formula & symmetry & method & mixing enthalpy with respect to Pm3̄m Nb₃Mo₁₃ and Pm3̄m Ta₃Mo₁₃ [meV per atom] \\
\hline
TaNb₂Mo₁₃ & No. 123 & r2SCAN+D3(BJ)-ATM & -0.059 \\